DFT results

Within LAK on r2SCAN geometries, an O atom (bonded to 2 Ga and 1 Zn; 3.44 Å from the defect) at interstitial H (charge -1; as a hydroxyl; nearest metals Zn at 2.2 Å, Zn at 2.5 Å, Ga at 2.7 Å, Ga at 2.8 Å and Ga at 3.0 Å) in amorphous Ga-Zn oxide (Ga:Zn = 1:1) (remark: such values missed their lab check; a learned potential made the glass; metals trap two of the electrons; the sign means little, as η is near 1) is found to have a quadrupole coupling C_Q of ¹⁷O of -4.00 MHz.

Within LAK with a full core hole on r2SCAN geometries, an O atom (of a hydroxyl; neighbours Zn at 2.03 Å (which has 4 O), In at 2.23 Å (5 O), In at 2.24 Å (6 O); H at 0.969 Å; 0.97 Å from the defect) at interstitial H (charge +1; as a hydroxyl; nearest metals Zn at 2.3 Å, In at 2.4 Å, In at 2.6 Å, In at 2.7 Å and In at 3.5 Å) in amorphous oxide with a metal composition of In:Ga:Zn = 3:2:1 (smeared by 1 eV, energy axis anchored to the peak position measured for ZnO) (remark: such values missed their lab check; a learned potential made the glass) is found to have an onset of the O K-edge absorption (where the cross-section reaches 0.25 Mb) of 533.20 eV, a centroid of the O K-edge absorption (over 528 to 548 eV) of 539.29 eV, a peak energy of the O K-edge absorption (1st of 3 peaks) of 534.6 eV, a peak energy of the O K-edge absorption (2nd of 3 peaks) of 539.1 eV and a peak energy of the O K-edge absorption (3rd of 3 peaks) of 541.6 eV.

Within BEEF-vdW on rev-vdW-DF2 geometries, an ordered monolayer of the alcohol C18H38O (R-OH → RO* + H*, R = octadecyl, H* on a surface anion) on adsorbate-free rutile-type SnO2(110) (surface density 3.11 molecules per nm², 2 in each cell) (remark: not checked against measurements; sensitive to the slab's thickness) is found to have a reaction energy per molecule (from the uncoated surface and the gas, negative if favourable) of -2.39 eV.

the gas-phase abstraction Al(CH3CH(CH3)O)(CH3)2 + CF3 → Al(CH3CH(CH3)O)(CH2)(CH3) + CHF3 was studied in ωB97X-D3(BJ), where its Hirshfeld charge on the Al in the first product equals 0.58 e, its C-H distance (new bond in the second product) equals 1.10 Å, its C-H Mayer bond order (new bond in the second product) equals 0.99 and its Hirshfeld charge on the C in the second product equals 0.21 e.